DFT (r2SCAN) predicts that the Mg1 Sn2 Sr1 Zn1 (100) surface (#129) has a surface formation energy of 0.71 J/m^2.
r²SCAN+rVV10 predicts that the (211) surface of CdPo (F-43m) has a surface formation energy of 0.41 J/m^2.
r²SCAN+rVV10 gives the (100) surface of SrLa2Se4 (I-42d) (another cut) a surface formation energy of 0.83 J/m^2.
DFT (r2SCAN) gives the La1 N2 Sr2 (10-17) surface (#166) (remark: perhaps lowered by a distortion) a surface formation energy of 0.75 J/m^2.
DFT (r2SCAN) gives the Be1 Mg1 P4 Si2 (100) surface (#82) a surface formation energy of 0.96 J/m^2.
r²SCAN+rVV10 gives the (110) surface of Ag3PS4 (Pmn21) (remark: perhaps lowered by a distortion) a surface formation energy of 0.34 J/m^2.
DFT (r2SCAN) gives the Ag1 K1 Sn3 (213) surface (#107) a surface formation energy of 0.45 J/m^2.
r²SCAN+rVV10 predicts that the Cu2 Rh1 Zr1 (116) surface (#139) has a surface formation energy of 2.34 J/m^2.
DFT (r2SCAN) gives the (110) surface of GdAu (Pm-3m) a surface formation energy of 1.01 J/m^2.
r²SCAN+rVV10 gives the monoclinic Cu2GeS3 (110) surface (#9) a surface formation energy of 0.61 J/m^2.
r²SCAN+rVV10 predicts that the ordered HgTe0.8Se0.2 (11-20) surface (#160) has a surface formation energy of 0.25 J/m^2.
DFT (r2SCAN) predicts that the Ge1 Si1 Zr3 (221) surface (#65) has a surface formation energy of 1.90 J/m^2.
r²SCAN+rVV10 gives the In7 Te10 (13-41) surface (#155) (remark: perhaps lowered by a distortion) a surface formation energy of 0.42 J/m^2.
r²SCAN+rVV10 predicts that the Ga2 Mg1 Te4 (100) surface (#82) has a surface formation energy of 0.54 J/m^2.
DFT (r2SCAN) gives the Hf2 N1 Zr1 (10-13) surface (#194) a surface formation energy of 1.84 J/m^2.
r²SCAN+U predicts that the layered LiCrO2 (0001) surface (#166) has a surface formation energy of 1.15 J/m^2.
DFT (r2SCAN) predicts that the (110) surface of CuCrSnS4 (Imma) has a surface formation energy of 0.59 J/m^2.
r²SCAN+rVV10 gives the Be1 Cs1 Dy1 Te3 (130) surface (#63) a surface formation energy of 0.32 J/m^2.
DFT (r2SCAN) predicts that the Al1 Ca1 O6 Si1 Y1 (010) surface (#7) has a surface formation energy of 1.49 J/m^2.
DFT (r2SCAN) gives the Ga3 Y1 Zr1 (010) surface (#63) a surface formation energy of 1.61 J/m^2.
DFT (r2SCAN) gives the (110) surface of Mg2CdZnO4 (Pmn21) a surface formation energy of 1.22 J/m^2.
r²SCAN+rVV10 predicts that the Ge1 Se2 (10-17) surface (#166) has a surface formation energy of 0.21 J/m^2.
r²SCAN+rVV10 gives the O4 Rh2 Zn1 (111) surface (#227) a surface formation energy of 2.00 J/m^2.
DFT (r2SCAN) gives the Gd2 In1 Ni2 (111) surface (#65) a surface formation energy of 1.15 J/m^2.
r²SCAN+rVV10 predicts that the Al2 Bi4 S9 (01-12) surface (#165) has a surface formation energy of 0.42 J/m^2.
r²SCAN+U predicts that the (0001) surface of Mg2Ge3O8 (P63mc) (remark: may be polar) has a surface formation energy of 1.20 J/m^2.
DFT (r2SCAN) gives the Ga1 Ge1 Mn2 (210) surface (#4) a surface formation energy of 1.09 J/m^2.
r²SCAN+rVV10 gives the In4 Pr1 Rh1 (211) surface (#51) a surface formation energy of 1.02 J/m^2.
r²SCAN+rVV10 predicts that the (11-20) surface of Ti3NbAl2 (P-3m1) has a surface formation energy of 2.34 J/m^2.
DFT (r2SCAN) gives the (010) surface of BaWN3 (C2/m) a surface formation energy of 0.79 J/m^2.